First-principles data

## Al2VScB8 (P6mm)
r2SCAN results
cell volume per atom: 8.6 A^3/atom

## Zr3HfMgY2Li2N8 (P3m1)
PBEsol results
cell volume per atom: 11.6 A^3/atom

## Zn2GeSiN4 (P2_1)
r2SCAN results
cell volume per atom: 10.8 A^3/atom

## ZnCdTeSe (R3m)
r2SCAN+rVV10 results
cell volume per atom: 28.2 A^3/atom